{"formula": "clean Ru(0001)", "case": "reaction Mo(NtBu)2(NMe2)2 → Mo(NtBu)(NMe2)2* + NtBu* (Mo(NtBu)2(NMe2)2 = bis(tert-butylimido)bis(dimethylamido)molybdenum), A = 1.57 nm², P = 10 Pa", "xc": "transition-state theory on rev-vdW-DF2//r2SCAN+rVV10", "remark": "this method missed its lab check on sticking probabilities; other bonds change too; with estimated vibrations", "log₁₀ of the net reaction rate per surface site (s⁻¹) at 150 °C, side reactions ignored": 4.2, "log₁₀ of the net reaction rate per surface site (s⁻¹) at 250 °C, side reactions ignored": 4.1, "log₁₀ of the net reaction rate per surface site (s⁻¹) at 350 °C, side reactions ignored": 4.1, "log₁₀ of the net reaction rate per surface site (s⁻¹) at 450 °C, side reactions ignored": 4.0}
{"formula": "hydroxylated low-quartz SiO2(0001) with 9.7 geminal Si-OH per nm²", "case": "etch step (*O)2Si(OH)2 + HF(g) + H2O(g) → (*O)SiF(OH)2 + *OH + H2O(g) (HF breaking the Si-O back bond, with H2O as the proton's relay), 1.44 nm² supercell", "xc": "transition-state theory on HSE06-D3(BJ)//r2SCAN+rVV10", "remark": "r2SCAN+rVV10 missed its lab check on barriers; the products lie above the transition state", "log10 of the rate coefficient in s⁻¹ for crossing the activation barrier from the adsorbed state, 25 °C": -15.9, "log10 of the rate coefficient in s⁻¹ for crossing the activation barrier from the adsorbed state, 250 °C": -4.3, "log10 of the rate coefficient in s⁻¹ for crossing the activation barrier from the adsorbed state, 600 °C": 1.8}
{"formula": "bare Cu(111) versus amorphous SiO2 with 4.1 Si-CH3 per nm²", "case": "initial uptake of (cyclopentadienyl)tris(dimethylamido)hafnium with no inhibitor, precursor at 10 Pa", "xc": "transition-state theory on rev-vdW-DF2//r2SCAN+rVV10 (no better than guessing on published processes)", "remark": "this method missed its lab check on sticking probabilities; first steps on ideal surfaces, not a film's selectivity; one patch of a glass that a learned potential made; the limits are for a further step that takes 1 s or no time; the slab may have a lower form; this approach missed its lab check on selectivity; uptake on Cu(111) may be too high", "lower limit of log10 of the uptake rate on Cu(111) over that on methylated SiO2 (150 °C)": 12.5, "lower limit of log10 of the uptake rate on Cu(111) over that on methylated SiO2 (250 °C)": 10.2, "lower limit of log10 of the uptake rate on Cu(111) over that on methylated SiO2 (350 °C)": 8.6, "upper limit of log10 of the uptake rate on Cu(111) over that on methylated SiO2 (150 °C)": 17.3, "upper limit of log10 of the uptake rate on Cu(111) over that on methylated SiO2 (250 °C)": 16.5, "upper limit of log10 of the uptake rate on Cu(111) over that on methylated SiO2 (350 °C)": 16.0}
{"formula": "amorphous InGaZnO4 of low density (5.53 g/cm³)", "case": "Zn atom (bonded to 4 O; 3.56 Å from the defect) at interstitial H (charge -1; as H on metal; nearest metals Ga at 1.5 Å, Ga at 2.5 Å, Ga at 2.6 Å, Zn at 3.2 Å and Ga at 3.4 Å)", "xc": "HSE06 on r2SCAN geometries", "remark": "such values missed their lab check; a learned potential made the glass; usually not the lowest form at this charge; includes a lasting rearrangement of the glass", "QCC C_Q for Zn-67 [MHz]": -19.7}
{"formula": "reaction MoCp(CO)2(NO)* → MoCp(CO)(NO)* + CO* on Mo(111)", "xc": "RPBE//rev-vdW-DF2", "remark": "this method puts whole depositions too far uphill", "reaction energy with each species adsorbed separately [eV]": -0.59}
{"formula": "wurtzite Al0.67Sc0.33N(0001) thin-film capacitor with its top and bottom Al(111) electrodes shorted together", "case": "8 cation planes thick, ordered alloy with zigzag chains of the rarer cation, fcc Al strained to fit the film, abrupt single-domain model, with 2/3 N added for each outermost cation at its top interface, polarized toward the top interface, at the interface that the polarization points toward", "xc": "r2SCAN+rVV10", "remark": "not checked against measurements; an electrode reconstructed", "vertical distance between the outermost film cations and the electrode's surface plane [Å]": 2.92, "buckling Δz of the first electrode plane [Å]": 0.32, "Bader charge per unit area of the electrode half nearer the interface [e/nm²]": 12.90, "Bader atomic charge averaged over the film's outermost N atoms [e]": -2.32, "signed distance from the film's outermost cation plane to its outermost nitrogen atom (outward positive) [Å]": 1.91}
{"formula": "dissociation step *cyclo[C(CH2CH3)(SiH3)CHCHCHCH] → *C5H4Et + *SiH3 on RuSi(110) (CsCl prototype, Ru/Si-terminated)", "xc": "r2SCAN+rVV10//rev-vdW-DF2", "remark": "the same calculation in rev-vdW-DF2 missed its lab check; it probably has a faster way to split", "forward activation barrier from the adsorbed reactant [eV]": 1.20, "energy of the activated complex relative to the reactant in the gas phase [eV]": -1.52}
{"formula": "gas-phase ion-pair formation e⁻ + Ca(allyl)2 → Ca(allyl)⁺ + allyl⁻ + e⁻", "xc": "r2SCAN-D4//ωB97X-D3(BJ)", "remark": "not checked against measurements", "0 K thermochemical limit for the reaction [eV]": 7.28}
{"formula": "zinc-blende SiGe", "sg": "F-43m", "case": "vacancy of Si, an ordered alloy, net spin 2 μB at charge -2 and 1 μB at charge -3", "xc": "HISS + one-dimensional multiphonon theory with HSE06 coupling", "remark": "the spin is unsure; one charge would lose its carrier to a band; the carrier changes its orbital on the way; such values missed their lab check badly, and real capture can be far faster", "direct nonradiative multiphonon electron capture cross section at T = 300 K, initial charge state -2 [cm²]": 3.4e-19}
{"formula": "amorphous Si3N4 with 4.3×10¹⁴ cm⁻² NH2 and 4.3×10¹⁴ cm⁻² NH", "case": "reaction N-H* + RuCp2 → N-Ru(C5H5)* + CpH (RuCp2 = bis(cyclopentadienyl)ruthenium), A = 1.16 nm², P = 10 Pa", "xc": "transition-state theory on optB88-vdW//r2SCAN+rVV10", "remark": "r2SCAN+rVV10 missed its lab check on sticking probabilities; its edge-sharing tetrahedra may be unusually reactive; one patch of a glass that a learned potential made; the slab has a lower form", "Arrhenius parameter E_a for the rate constant from the adsorbed state at 250 °C [eV]": 2.23, "log10 of the rate constant from the adsorbed state in s⁻¹ at 250 °C": -9.5, "common logarithm of the rate coefficient for the reverse process (per second) at 250 °C": 7.4, "log10 of the reactive sticking probability at 250 °C": -18.5}
{"formula": "gas-phase dissociation GaCl(NEt2) → GaCl + NEt2", "xc": "B2GP-PLYP-D3(BJ)//ωB97X-D3(BJ)", "remark": "not checked against measurements", "bond dissociation energy at 0 K [eV]": 0.92}
{"formula": "gas-phase reaction PH2(OiPr) → PH3 + Me2CO", "xc": "transition-state theory on r2SCAN-D4//PBE0-D3(BJ)", "remark": "not checked against measurements", "log10[k∞(200 °C)/s⁻¹]": -18.8, "log10[k∞(300 °C)/s⁻¹]": -13.2, "log10[k∞(400 °C)/s⁻¹]": -9.2}
{"formula": "zinc-blende gallium arsenide", "sg": "F-43m", "case": "interstitial H atom paired with C replacing As (H_{i}–C_{As}), most stable geometry for each charge state", "xc": "HSE06", "P_min (q = 0), lowest principal value of the elastic dipole tensor P_ij (P > 0 for expansion) [eV]": -7.9, "intermediate eigenvalue of the elastic dipole tensor in charge state 0 (positive for lattice expansion) [eV]": -7.9, "largest eigenvalue of the defect force-dipole tensor at charge 0 (positive when the defect expands the lattice) [eV]": 0.2}
{"formula": "Σ11 (113)[1-10] symmetric tilt grain boundary in rock-salt TaC", "xc": "GGA-PBEsol", "remark": "not checked against measurements", "work of separation into two free surfaces [J/m2]": 4.71}
{"formula": "F-transfer step from adsorbed Al(CH3)F to the Rh(111) surface, Al(CH3)F* → Al(CH3)* + F*", "xc": "rev-vdW-DF2", "remark": "this method puts whole depositions too far uphill", "reaction energy with each species adsorbed separately [eV]": 1.36}
{"formula": "Br2 on clean Cu(111)", "case": "coverage 1.14 per nm², reacted: split into 2 × Br (on Cu), 1 Br-Br bond opened", "xc": "rev-vdW-DF2", "remark": "the same calculation in r2SCAN+rVV10 missed its lab check", "adsorption energy of the reacted state relative to the gas-phase molecule (negative if exothermic) [eV]": -3.71}
{"formula": "Si2N2O", "sg": "Cmc21", "case": "N on O's site next to interstitial H, charge -1, spin 1/2, about Cs symmetry, nucleus: Si with 4 N at 1.70 to 1.82 Å, with the most spin, mean of 2 alike", "xc": "r2SCAN on HSE06 geometries", "remark": "this charge is never the stable one", "integrated spin magnetization in the atom's Voronoi volume [electrons]": 0.223}
{"formula": "amorphous In-Ga-Zn oxide (In:Ga:Zn = 1:3:2)", "case": "Ga atom (neighbours O at 1.82, 1.83 and 1.85 Å; nearest metal Ga at 2.91 Å; 1.92 Å from the defect) with the most spin in its sphere at an O vacancy (charge +1; the missing O was bonded to 2 Ga and 1 Zn; nearest metals Ga at 1.6 Å, Ga at 1.9 Å, Zn at 2.1 Å, Zn at 3.8 Å and Ga at 3.8 Å)", "xc": "r²SCAN", "remark": "not checked against measurements; a learned potential made the glass; this method's Ga and In couplings were 30 to 70% too small in two measured radicals; the isotropic part lacks core polarization; this form is never the stable one in HSE06", "⁶⁹Ga isotropic hyperfine coupling constant [MHz]": 1118, "principal ⁶⁹Ga hyperfine coupling constant of smallest magnitude [MHz]": 1057, "intermediate-magnitude principal value of the ⁶⁹Ga hyperfine tensor [MHz]": 1062, "principal ⁶⁹Ga hyperfine coupling constant of largest magnitude [MHz]": 1234}
{"formula": "one arsenic atom incorporated on the tantalum sublattice of TaSi2 at 0.8 Å below the silicon-terminated (10-12) face", "case": "As displaced from the lattice site after relaxation", "xc": "r2SCAN+rVV10 on rescaled rev-vdW-DF2 geometries", "remark": "the same calculation in rev-vdW-DF2 missed its lab check on pure metals; reference state: metastable, as a structure with a displaced host atom lies lower", "impurity segregation energy, E(this site) − E(same site type 4.2 Å deep) [eV]": -3.07}
{"formula": "SiC (silicon carbide)", "sg": "P63mc", "case": "Ti on Si's site at the C core of the Frank partial of vacancy type, 4H polytype, b = 1/4[0001], line direction ⟨11-20⟩, fault plane (0001), lowest-energy core found, one defect every 12.3 Å along the line", "xc": "r²SCAN", "remark": "this method missed its lab check in Si", "dislocation binding energy for a Fermi level 0.57 eV above the valence band maximum, positive if attractive [eV]": 1.79, "dislocation binding energy for a Fermi level 1.74 eV above the valence band maximum, positive if attractive [eV]": 1.79}
{"formula": "interstitial H near the Si4O5N2/Si(001) interface", "case": "5.5 Å into the Si from interface 1, bonded to 2 Si at charge +1, bonded to 1 Si at charge -1, Fermi level at the VBM of Si, against H2 molecules", "xc": "HSE06", "remark": "one site in one model; its depth differs with its charge; not checked against measurements", "E_form(q = -1) [eV]": 2.37}
{"formula": "the aqueous cleavage of the Ge-Si bond of Ge(OSiH3)3-SiH3 (a cluster model of SiGe under its native oxide) by HF", "case": "3 further explicit waters, etchant at 1 mol/L, direct path with no adduct", "xc": "ωB97M-V/SMD//B3LYP-D4", "remark": "this method missed its lab check", "reactant complex (RC) electronic energy relative to infinitely separated reactants [kJ/mol]": -34.3, "electronic energy of the transition state relative to the separated reactants (Ge-F forms, Ge-Si breaks and 4 H transfers) [kJ/mol]": 145.7, "ΔE_el(separated reactants → product complex) [kJ/mol]": -56.6}
{"formula": "clean Pt(111)", "case": "reaction Mo(NtBu)2(NMe2)2 → C12H29MoN4* + H* (by C-H scission; Mo(NtBu)2(NMe2)2 = bis(tert-butylimido)bis(dimethylamido)molybdenum), surface cell area 1.07 nm²", "xc": "RPBE//r2SCAN+rVV10", "remark": "not checked against measurements; its electronic state is in doubt", "reaction energy from the separated reactants to the adsorbed products [eV]": 0.68}
{"formula": "NiSi (nickel monosilicide)", "sg": "Pnma", "case": "free-standing (001) nanofilm (thickness 1.67 nm), 24 atomic planes, both surfaces ending in Si 0.59 Å above the adjacent Ni plane as cut, current in the [010] direction at 300 K, from atomic-sphere projections", "xc": "r²SCAN", "remark": "a slightly lower magnetic state may exist", "relative contribution of atomic layer 7 from the top (nickel) to the ballistic conductance [%]": 6.0, "relative contribution of atomic layer 8 from the top (silicon) to the ballistic conductance [%]": 1.5, "relative contribution of atomic layer 9 from the top (silicon) to the ballistic conductance [%]": 1.5, "relative contribution of atomic layer 10 from the top (nickel) to the ballistic conductance [%]": 5.5, "relative contribution of atomic layer 11 from the top (nickel) to the ballistic conductance [%]": 5.9, "relative contribution of atomic layer 12 from the top (silicon) to the ballistic conductance [%]": 1.3}
{"formula": "N at the Rh/TiN coincidence phase boundary with (111) planes facing each other and Ti-terminated TiN", "case": "1 solute per 1.00 nm², 16:13 surface unit cell match, twist angle 13.9°, TiN strain -0.4% and -0.4%", "xc": "RPBE", "remark": "the same calculation in r2SCAN missed its lab check; an idealized interface, with no sites tried inside the TiN; the conductor would break within itself first", "change in Griffith work of interfacial separation per solute atom (Rice-Wang, negative if embrittling), solute on the rhodium fracture surface [eV]": -0.32}
{"formula": "CdAu3", "sg": "Pm-3m", "case": "r²SCAN geometry", "xc": "r²SCAN", "product of bulk resistivity and electron mean free path, ρ₀λ, for constant mean free path [×10⁻¹⁶ Ω m²]": 8.81}
{"formula": "amorphous indium gallium zinc oxide with an atomic ratio of In:Ga:Zn = 1:3:6", "case": "Ga atom (bonded to 4 O; 3.83 Å from the defect) at interstitial H (charge -1; as a hydroxyl; nearest metals Zn at 2.4 Å, Zn at 2.4 Å, In at 2.6 Å, Zn at 2.7 Å and Zn at 2.7 Å)", "xc": "r²SCAN", "remark": "not checked against measurements; a learned potential made the glass; metals trap two of the electrons, and in HSE06 such forms are almost never as stable as charge +1; without the cell's charged background, about 0.2 eV higher per unit of positive charge; with the core hole its sign may differ", "Ga 1s BE shift (initial state only) vs. mean Ga BE of the defect-free film [eV]": -0.09, "initial-state Ga 1s core-level shift (CLS) from the same atom's binding energy in the pristine structure [eV]": 0.06}
{"formula": "an O vacancy with added N near the interface of amorphous Al2O3 on amorphous SiO2", "case": "0.6 Å into the amorphous Al2O3 from interface 1", "xc": "TASK", "remark": "one site in one model; includes a wider rearrangement of the stack; the same calculation in HSE06 missed its lab check", "thermodynamic transition level ε(0/-1) relative to the valence band maximum of amorphous Al2O3 [eV]": 2.62}
{"formula": "(2×2) N-adatom reconstruction of InN(0001) (otherwise H-covered)", "case": "reaction CH3* → CH3(g) (desorption of a radical) at a surface N adatom, H adsorbed on a neighbouring In atom, 1.30 nm² slab cell", "xc": "r2SCAN+rVV10", "length of the N-C bond before it breaks [Å]": 1.47}
{"formula": "the reaction CH2NH* → CHNH* + H* on Si-terminated NiSi2(111)", "xc": "harmonic transition-state theory on r2SCAN+rVV10//rev-vdW-DF2", "remark": "the same calculation in rev-vdW-DF2 missed its lab check on barriers", "log10 k_fwd (s⁻¹) at 200 °C": 3.5, "log10 k_fwd (s⁻¹) at 300 °C": 5.1, "log10 k_fwd (s⁻¹) at 400 °C": 6.2, "log10 of the reverse rate constant in s⁻¹ at 300 °C, per site at unit coverages": 7.4, "log10 of the reactive sticking probability at 300 °C": -0.1}
{"formula": "gas-phase reaction Pb(NH2)2 → Pb(NH2) + NH2", "xc": "ωB97M-V//PBE0-D3(BJ)", "remark": "not checked against measurements", "bond-breaking enthalpy at 298 K [kJ/mol]": 254.5, "ΔG_r at 298 K and 1 bar [kJ/mol]": 212, "ΔG_r at 500 K and 1 bar [kJ/mol]": 183, "ΔG_r at 700 K and 1 bar [kJ/mol]": 155}
{"formula": "transition state of the gas-phase reaction HN(CH3)2 + Si(OH)(OSiH3)3 → H2O + Si(OSiH3)3(N(CH3)2)", "case": "singlet path, step 1 of 2; second reactant: a molecular model of a lone silanol; surface modeled: silica", "xc": "ωB97X-D3(BJ)", "H–N distance (bond broken in the reaction) [Å]": 1.03, "Mayer bond order of the H–N bond broken in the reaction": 0.87, "Si–O distance (bond broken in the reaction) [Å]": 2.29, "Mayer bond order of the Si–O bond broken in the reaction": 0.26, "H–O separation for the bond created by the reaction [Å]": 1.83, "Mayer bond order for the hydrogen–oxygen bond established in the course of the reaction": 0.09}